Simulation summary

- delta-Sb2Te, uniaxially strained by +0.8% along [1-100]: DFT (LDA) computed band gap 0.0 eV
- Ta2Nb4C3 (space group P3m1): vdW-DF3-opt1 density of states within about 0.2 eV of the Fermi level 0.335 states/eV per atom
- TiMoSi3C5 (space group P3m1), +1% biaxial strain in the (0001) plane: DFT-r2SCAN lattice constant a 3.165 Å, lattice constant c 13.34 Å, density 4.132 g/cm³, mean distance to the nearest neighbour 1.927 Å, shortest distance from C to its first shell of neighbours 1.888 Å, longest distance from C to its first shell of neighbours 2.116 Å
- half-Heusler RuSbTa, uniaxially strained by +1.2% along [001]: LDA (VWN) computed smallest direct gap 1.734 eV
- tetragonal Re-Sn compound ReSn4 (space group I4/mmm, #139): PET-OMat-S (machine-learned potential) volume 26 Å³/atom
- rhombohedral Sr-Mg-Zn compound SrMgZn2 (space group R3m, #160): SevenNet-l3i5 (machine-learned potential) energy of formation -0.2 eV/atom
- Hf2InGa (space group P4/mmm): DFT-r2SCAN density 11.43 g/cm³, mean distance to the nearest neighbour 2.926 Å, lattice constant a 3.047 Å, lattice constant c 8.476 Å, mean distance from the Hf site to its 12 nearest neighbours 3.033 Å
- Al2STe2 (space group Imm2): PET-OMAD-S (machine-learned potential) volume 28 Å³/atom
- orthorhombic Pt2CuB (platinum copper boride) (space group Imma, #74): DFT-HSE06 energy of formation -0.1 eV/atom
- NaAgTe (space group P63/mmc): DFT-PBEsol shear modulus (Hill average) 13.45 GPa, Young's modulus (Hill average) 35.29 GPa, elastic constant C11 92.32 GPa, elastic constant C12 54.64 GPa, elastic constant C13 16.60 GPa
- orthorhombic In2GaAlSb4 (indium gallium aluminum antimonide) (space group Amm2, #38): DFT (LDA) volume 31 Å³/atom
- trigonal Ta-W-Mo compound Ta3W2Mo (space group P3m1, #156): DFT-PBEsol lowest optical phonon at the zone centre (negative if imaginary) 136.8 cm⁻¹, resistivity from phonons at 300 K (in the basal plane) 6.576 μΩ cm, resistivity from phonons at 300 K (along c) 7.514 μΩ cm, electron-phonon coupling constant λ 0.359, electrons' mean free path at 300 K 11.68 nm
- Al3PAsSb (space group Cm): DFT-PBEsol (remark: doubtful) mean electronic relative permittivity 10.19, mean lattice thermal conductivity at 300 K 27.80 W/(m K), mean lattice thermal conductivity at 300 K with a single isotope of each element 28.16 W/(m K), long-wavelength refractive index (mean over directions) 3.192
- rhombohedral MgCu2Se2 (magnesium copper selenide) (space group R-3m, #166): DFT-HSE06 computed band gap 1.3 eV
- tetragonal Os-Ga-Tl compound OsGaTl (space group I4mm, #107): PET-OMat-S (machine-learned potential) volume 18 Å³/atom
- hexagonal Ru-Pt compound RuPt (space group P-6m2, #187): DFT-PBEsol resistivity times mean free path, ρλ (in the basal plane) 5.156 10⁻¹⁶ Ω m², resistivity times mean free path, ρλ (along c) 4.978 10⁻¹⁶ Ω m²
- monoclinic Mn-Co-Ni compound MnCo3Ni (space group Cm, #8): DFT-PBEsol (remark: doubtful) density of states within about 0.4 eV of the Fermi level 1.346 states/eV per atom, spin polarisation near the Fermi level -33.95 %, largest spin moment on one atom 1.841 μB, energy of mixing from MnNi4 and MnCo4 in the I4/m structure 11.52 meV/atom, Poisson's ratio (Hill average) 0.277, longitudinal speed of sound in a polycrystal 6.607 km/s
- cubic RuNi3Si8 (ruthenium nickel silicide) (space group Pm-3m, #221): DFT-r2SCAN energy of formation -0.4 eV/atom
- orthorhombic HgPb3S2Se2 (space group Pmm2, #25): DFT-r2SCAN volume 28 Å³/atom
- orthorhombic Ru-Cu compound Ru3Cu (space group Pmmm, #47): DFT-HSE06 energy of formation 0.3 eV/atom
- orthorhombic Ca2NO3Ta (space group Cmcm, #63): DFT-PBEsol (remark: doubtful) mean electronic relative permittivity 5.789, long-wavelength refractive index (mean over directions) 2.406
- monoclinic CuPt7Ge2 (copper platinum germanide) (space group Cm, #8): DFT-r2SCAN lowest optical phonon at the zone centre (negative if imaginary) 47.69 cm⁻¹
- tetragonal Ir-Pt compound IrPt4 (space group I4/m, #87), uniaxially strained by -2% along [110]: MS-PBEl volume 15 Å³/atom
- Sr2CaO2ClBr (space group I4mm): DD-PBE0 computed smallest direct gap 5.808 eV